Simulation summary

PET-OMat-S+D3(BJ) (machine-learned potential) run on Ga8Te2Se3S3 (P3m1) finished: heat of formation = -0.51 eV/atom
LDA run on In2GaTe2Se (P3m1), substitutional lead on the indium site (next to 6 Te), 12.5% Pb finished: average DOS within approximately ±0.4 eV of the Fermi level = 0.408 states/eV per atom